- Co2NiSi6 (P-3m1): HSE06 E_form -0.38 eV atom⁻¹
- LaGe (Pnma): WC (remark: doubtful: it includes the strain energy of another functional's geometry) E_form -0.87 eV atom⁻¹
- Mo3Al5 (Cmmm): WC (remark: doubtful: it includes the strain energy of another functional's geometry) E_form -0.14 eV atom⁻¹
- Li2Be2PBi (P4mm): r2SCAN E_form -0.31 eV atom⁻¹
- MgZrSc2 (Pmmm, no. 47): PBEsol E_form 0.03 eV atom⁻¹
- KHCl2 (R-3m, no. 166): LDA E_form -1.43 eV atom⁻¹
- EuB2 (I4/mmm, no. 139): r2SCAN (remark: not the ground state) E_form 0.68 eV atom⁻¹
- Hg2Cu2MgSr (P-3m1, no. 164): PBEsol E_form -0.24 eV atom⁻¹
- BaSrCd2F8 (Cm): PBEsol E_form -2.99 eV atom⁻¹
- K2Cd2SPo2 (C2/m): r2SCAN E_form -0.87 eV atom⁻¹
- ordered Hf0.8Zr0.2 (I4/m, no. 87): SevenNet-l3i5 (machine-learned potential) E_form 0.02 eV atom⁻¹
- AgCoTe4 (P2/m, no. 10): LDA E_form -0.07 eV atom⁻¹